Calculated properties

With HSE06 hybrid DFT, we obtain for the oxygen vacancy (V_O) close to the interface of ZnO(11-20) with amorphous Al2O3 (4.2 Å into the amorphous Al2O3 from interface 2, at a site bonded to 3 Al) (remark: one site in one model; this method missed its lab check) an isotropic hyperfine coupling constant A_iso of the 27Al nucleus with the most spin density, charge state +1 of 496.9 MHz.